Computed values

- Mo1 Pt2 V1 [No. 123]: r²SCAN colour CIELAB (L*) 83, colour CIELAB (a*) -1, colour CIELAB (b*) 1, colour CIELAB (C*) 1
- La2MnScSe5 [Cmc21]: r²SCAN volume 25 Å³ per atom
- Y4Ru2Cu [R-3m], 99Ru Mössbauer spectrum: r²SCAN isomer shift against Ru metal (Ru) 0.23 mm/s, quadrupole coupling (Ru) -0.01 mm/s, field gradient Vzz (Ru) -0.071 ×10²¹ V/m², field gradient's asymmetry (Ru) 0.00
- Al2BiP [I-42d]: HSE calculated band gap 1.4 eV
- SrAl [Cmcm]: r²SCAN permittivity at 633 nm (ε1) -1.6, permittivity at 633 nm (ε2) 12
- Ag3 Gd3 Ge1 Si2 [No. 189]: HSE calculated band gap 0.0 eV
- C1 Ge1 Ti1 V1 [No. 164]: r²SCAN electrons per atom (filled shells, Ti 3d) 2.9, band centre from the Fermi level (filled shells, Ti 3d) -2.74 eV, electrons per atom (filled shells, V 3d) 3.9, band centre from the Fermi level (filled shells, V 3d) -2.66 eV, electrons per atom (filled shells, Ge 4s) 1.5, band centre from the Fermi level (filled shells, Ge 4s) -8.92 eV
- CmZnPO [No. 166]: r²SCAN net moment 0.00 μB per formula unit
- Br8 Cr1 Na3 Tl3 [No. 12]: r2SCAN+U+rVV10 effective density of valence states at 300 K 1.5e+20 per cm³, distance to the next valence band of its spin 0.73 eV, distance to the valence top of the other spin 0.85 eV
- Hf1 Na2 Ni1 O4 [No. 10]: r2SCAN+U net magnetic moment 0.0 μB per atom
- Au1 Sb3 Zr2 [No. 115]: r²SCAN volume 23 Å³ per atom
- C4HCl2NO2 [P21/c]: r2SCAN+rVV10 electron density of states mass 5.1 m_e, effective density of conduction states at 300 K 2.9e+20 per cm³, distance to the next conduction band 0.00 eV, hole mass 4.6 m_e, hole density of states mass 5.3 m_e, effective density of valence states at 300 K 3.1e+20 per cm³